N on O's site in HfO2 (Pca21) (on the O site with 3 Hf neighbours at a mean 2.10 Å, net spin 1 μB at charge 0 and 0 μB at charge -1, in a metastable form at charge -1) was studied in HISS + one-dimensional multiphonon theory with HSE06 coupling (remark: other routes probably dominate; such values missed their lab check badly, and real capture can be far faster), where its hole capture cross-section σ_p at 300 K via direct multiphonon emission, defect charge q = -1 before capture equals 2.1e-19 cm².
Within rev-vdW-DF2//r2SCAN+rVV10, the etch step (*O)SiF3 + CF3(g) → *OCF3 + SiF3(g) (CF3• breaking the last Si-O back bond, from the O side; once the site has reacted with 2 HF) on non-crystalline SiO2 with 4.1 F atoms per square nanometre (initial Si site coordination: 3 F at 1.56/1.57/1.57 Å + 1 O at 1.60 Å, A_cell = 1.45 nm²) (remark: not checked against measurements; one patch of a glass that a learned potential made; one site of one small amorphous model; the surface is metastable, as it has a lower form) is found to have a ΔE_ads before reaction (negative if bound) of -0.18 eV and a ΔE (separated reactants → separated products) of 1.17 eV.